DFT results

crystal, case, theory, remark, thermodynamic energy threshold E_thr at 0 K [eV]
the gas-phase dissociative electron attachment e⁻ + B(OH)2 → B(OH) + OH⁻, -, B2GP-PLYP-D3(BJ)//ωB97X-D3(BJ), not checked against measurements, 2.51
electron-impact ion-pair formation from gas-phase SOBr giving SBr⁺ and O⁻, -, ωB97M-V//ωB97X-D3(BJ), not checked against measurements, 12.55
dissociative ionization of gaseous NbO(NH2)3 by electron impact to give NbO(NH2)2 + NH2⁺ + 2 e⁻, -, PBE0-D3(BJ)//ωB97X-D3(BJ), not checked against measurements; a structure keeps a stray imaginary mode, 15.03
gas-phase ion-pair formation e⁻ + RhMe → Rh⁺ + CH3⁻ + e⁻, -, PBE0-D3(BJ)//ωB97X-D3(BJ), not checked against measurements; a ground state's spin is unsure; an atom's spin-orbit lowering may be too small, 9.93
gas-phase DEA reaction SnCl2I + e⁻ → SnClI⁻ + Cl, -, PBE0-D3(BJ)//ωB97X-D3(BJ), not checked against measurements, 0.28
gas-phase dissociative ionization e⁻ + nHexNH2 → CH3CH2CH2CH2CH2CHNH2 + H⁺ + 2 e⁻, parent molecule: hexylamine, B2GP-PLYP-D3(BJ)//ωB97X-D3(BJ), this method's mean absolute error is over its lab check's limit, 17.37
gas-phase dissociative electron attachment e⁻ + nOctSH → CH3CH2CH2CH2CH2CH2CH2 + CH2SH⁻, parent molecule: 1-octanethiol, ωB97M-V//ωB97X-D3(BJ), not checked against measurements, 2.98
the gas-phase dissociative electron attachment e⁻ + Re(OH)2 → Re(OH)⁻ + OH, -, ωB97M-V//ωB97X-D3(BJ), "not checked against measurements; includes a large, rough spin-orbit shift; a ground state's spin is unsure", 3.86
the gas-phase dissociative electron attachment e⁻ + HfCl3(O2CH) → HfCl3 + O2CH⁻, -, ωB97M-V//ωB97X-D3(BJ), not checked against measurements, 2.19
the gas-phase dissociative ionization e⁻ + As(iPr)Cl2 → AsCl2⁺ + iPr + 2 e⁻, -, ωB97M-V//ωB97X-D3(BJ), not checked against measurements, 11.11
reaction CoBr(CO)2(g) + e⁻ → Co(CO)2(g) + Br⁻(g), -, ωB97M-V//ωB97X-D3(BJ), not checked against measurements; the double hybrid and the other functionals disagree, 0.12
"process SbH2(SiH3)(g) + e⁻ → SbH(SiH3)⁺(g, rearranged) + H(g) + 2e⁻", -, B2GP-PLYP-D3(BJ)//ωB97X-D3(BJ), not checked against measurements, 10.79
the gas-phase dissociative electron attachment e⁻ + SiF2(OSiH3) → SiF(OSiH3)⁻ + F, -, r2SCAN-D4//ωB97X-D3(BJ), not checked against measurements, 4.38
"process e⁻ + Al(SiH3)Cl2 → AlCl2 + SiH3⁻ (dissociative attachment, gas phase)", -, r2SCAN-D4//ωB97X-D3(BJ), not checked against measurements, 1.51
electron-impact ion-pair formation from gas-phase Si2H6 giving Si2H5⁺ and H⁻, -, ωB97M-V//ωB97X-D3(BJ), not checked against measurements, 10.53
gas-phase ion-pair formation e⁻ + RuCp(SiH3)(CO) → RuCp(CO)⁺ + SiH3⁻ + e⁻, -, B2GP-PLYP-D3(BJ)//ωB97X-D3(BJ), not checked against measurements, 8.95
gas-phase dissociative electron attachment e⁻ + AlMePh → AlPh + CH3⁻, -, B2GP-PLYP-D3(BJ)//ωB97X-D3(BJ), not checked against measurements, 1.89
the gas-phase dissociative electron attachment e⁻ + ZnHF → ZnH⁻ + F, -, PBE0-D3(BJ)//ωB97X-D3(BJ), not checked against measurements, 4.54
ionizing collision of an electron with a free SiCl2I molecule producing SiCl2 + I⁺ + 2e, -, B2GP-PLYP-D3(BJ)//ωB97X-D3(BJ), not checked against measurements, 11.72
gas-phase dissociative ionization e⁻ + ZnEt(OiPr) → Zn(OiPr)⁺ + C2H5 + 2 e⁻, -, B2GP-PLYP-D3(BJ)//ωB97X-D3(BJ), not checked against measurements, 10.95
gas-phase ion-pair formation e⁻ + Ta(NtBu)(NH2) → Ta(NH2)⁻ + NtBu⁺ (rearranged) + e⁻, -, ωB97M-V//ωB97X-D3(BJ), not checked against measurements, 11.57
gas-phase dissociative ionization e⁻ + IrCp(CO)(OH2) → IrCp(OH2) + CO⁺ + 2 e⁻, -, r2SCAN-D4//ωB97X-D3(BJ), not checked against measurements; a ground state's spin is unsure, 16.98
gas-phase dissociative electron attachment e⁻ + n-C4F9 → n-C3F7⁻ + CF2, parent molecule: nonafluorobutyl radical, r2SCAN-D4//ωB97X-D3(BJ), not checked against measurements, 0.62
electron-impact ion-pair formation from gas-phase OCH3 giving HCHO⁺ and H⁻, parent molecule: methoxy radical, r2SCAN-D4//ωB97X-D3(BJ), not checked against measurements, 11.03
the gas-phase ion-pair formation e⁻ + SeH(OMe) → SeH⁻ + OCH3⁺ (rearranged) + e⁻, -, PBE0-D3(BJ)//ωB97X-D3(BJ), not checked against measurements, 7.29
gas-phase dissociative ionization e⁻ + WCp2 → WCp⁺ + Cp + 2 e⁻, -, r2SCAN-D4//ωB97X-D3(BJ), not checked against measurements; a ground state's spin is unsure, 11.92
the gas-phase dissociative ionization e⁻ + GaH3(thf) → GaH2(thf)⁺ + H + 2 e⁻, thf: tetrahydrofuran, r2SCAN-D4//ωB97X-D3(BJ), not checked against measurements, 8.76
Ir(C2H4)⁻ formation through loss of neutral CO in DEA to gaseous Ir(C2H4)(CO), -, ωB97M-V//ωB97X-D3(BJ), "not checked against measurements; unsure, as CCSD(T) disagrees; a ground state's spin is unsure; spin-contaminated", 1.77
the gas-phase dissociative ionization e⁻ + InMe2(StBu) → InMe2 + StBu⁺ (rearranged) + 2 e⁻, -, ωB97M-V//ωB97X-D3(BJ), not checked against measurements, 9.53
the gas-phase dissociative ionization e⁻ + SiCl3I → SiCl2I⁺ + Cl + 2 e⁻, -, B2GP-PLYP-D3(BJ)//ωB97X-D3(BJ), not checked against measurements, 12.02
the gas-phase dissociative electron attachment e⁻ + GaF(OH)2 → Ga(OH)2⁻ + F, -, r2SCAN-D4//ωB97X-D3(BJ), not checked against measurements, 3.30
gas-phase DEA reaction SF5Cl + e⁻ → SF5⁻ + Cl, -, PBE0-D3(BJ)//ωB97X-D3(BJ), not checked against measurements, -1.49